| Crystal | System | Theory | Distance between the Zn and C atoms of the bond being made [Å] | Mayer bond index for the forming Zn-C bond |
|---|---|---|---|---|
| the transition state of the gas-phase ligand exchange Ir(CH2CHCH2)(CO)3 + Zn(C2H5)2 → Ir(C2H5)(CO)3 + Zn(CH2CHCH2)(C2H5) | singlet path | ωB97X-D3(BJ) | 2.79 | 0.26 |